First-principles data

monolayer MoTe2 contacted by Pb(110); r2SCAN+rVV10 with HSE06 band edges (remark: this method failed a lab check: a barrier's change between two contacts, against spectra); electron barrier 0.409 eV; hole barrier 0.967 eV